Calculated properties

When a surface Al atom (bonded to 3 O and F, and to Cl of the adsorbate; 3.0 Å below the adsorbate-free surface's top heavy atom) beside intact adsorbed TiCl4 on F/a-Al$_{2}$O$_{3}$ at 7.2 F atoms nm⁻² (coverage 0.90 per nm²) is calculated with HSE06 ΔSCF on r2SCAN+rVV10 geometries (remark: its lab check passed, but had no case like this; one small patch, and a learned potential made the glass; the surface is metastable, as it has a lower form; partly dissociated, with a bond stretched by over 18%; its calibration, in a metal, may not carry over; a bond of the surface opens), the core-level Al 2p3/2 binding energy (from the vacuum level of the adsorbate-free surface, calibrated to one measured line) is 81.17 eV.
When a surface Al atom (bonded to 6 Ni and 2 Al, and to F of the adsorbate; 0.2 Å above the adsorbate-free surface's top heavy atom; one of 2 alike) beside intact adsorbed TaF5 on NiAl(110) (clean surface) (coverage 1.08 per nm²) is calculated with r2SCAN ΔSCF on r2SCAN+rVV10 geometries (remark: its lab check passed, but had no case like this; its calibration, in a metal, may not carry over), the core-level Al 2p3/2 binding energy (from the Fermi level, calibrated to one measured line) is 72.96 eV.
We ran HSE06 ΔSCF on r2SCAN+rVV10 geometries on a surface Al atom (bonded to 3 N, and to O of the adsorbate; 0.1 Å above the adsorbate-free surface's top heavy atom) beside reacted H2O (split into OH (on Al) and H (on N)) on bare AlN(10-10) (coverage 1.08 per nm²) (remark: its lab check passed, but had no case like this; its calibration, in a metal, may not carry over; other products may be lower) and found that its core-level Al 2p3/2 binding energy (from the vacuum level of the adsorbate-free surface, calibrated to one measured line) is 77.72 eV.